Y4CSn2 [I4/mmm], point defect V_{Sn}^{0}, 35-atom supercell, elemental reference states by HSE06 (remark: doubtful: it includes the strain energy of another functional's geometry) -> energy of formation 3.8 eV
PdCuZn2 [P4/mmm], neutral Cu-on-Zn antisite, 32-atom cell, from the pure elements by PBEsol -> energy of formation 0.3 eV
Au4Ag5InSn2 [P3m1], point defect V_{Au}^{0} (site 1 of 4), 48-atom supercell, elemental reference states by PET-OMAD-S (machine-learned potential) -> energy of formation 0.8 eV
La2CoGe2 [C2/m], point defect Co_{Ge}^{0} (9-fold site), 30-atom supercell, elemental reference states by SevenNet-0 (machine-learned potential) -> energy of formation 2.0 eV
K7TaAs4 [Pmn21], neutral As vacancy (8-fold site), 24-atom cell, from the pure elements by HSE06 -> energy of formation 3.5 eV
Zr6AlTe2 [P31m], neutral Te interstitial, 27-atom cell, from the pure elements by PBEsol -> energy of formation 2.8 eV
TaNb2MoS8 [P-6m2], point defect V_{S}^{0} (site 4 of 4), 48-atom supercell, elemental reference states by HSE06+D3(BJ) (remark: doubtful: it includes the strain energy of another functional's geometry) -> energy of formation 3.4 eV
ScAu4 [C2/m], point defect V_{Au}^{0}, Sc-rich limit, 30-atom supercell by r2SCAN -> energy of formation 0.3 eV
MgCd2Zn4O7 [Cm], neutral O interstitial, 42-atom cell, from the pure elements by r2SCAN (remark: doubtful) -> energy of formation 1.2 eV
Fr2PtTe2 [Immm], point defect V_{Pt}^{0}, 35-atom supercell, elemental reference states by r2SCAN+rVV10 -> energy of formation 2.1 eV
Mo4NiCuAl10 [Pmmm], point defect Mo_{Al}^{0} (next to 8 Al and 4 Mo), 32-atom supercell, elemental reference states by HSE06 (remark: doubtful: it includes the strain energy of another functional's geometry) -> energy of formation 1.5 eV
In5Al3As8 [Cm], neutral As vacancy (site 3 of 8), 32-atom cell, from the pure elements by mBEEF (remark: doubtful: it includes the strain energy of another functional's geometry) -> energy of formation 2.4 eV
Ta2WAlC2 [P3m1], point defect V_{W}^{0} (6-fold site), 48-atom supercell, elemental reference states by r2SCAN+SOC (remark: doubtful: it includes the strain energy of another functional's geometry) -> energy of formation -0.5 eV
Pt2AuCu9 [P4/mmm], point defect Cu_{Au}^{0}, 48-atom supercell, elemental reference states by PBEsol -> energy of formation 0.3 eV
Au8In [C2/m], point defect H_{i}^{0}, In-rich limit, 27-atom supercell by PBEsol -> energy of formation 0.8 eV
ZrMoZn4 [F-43m], point defect Zr_{Zn}^{0}, 24-atom supercell, elemental reference states by PBEsol -> energy of formation 1.3 eV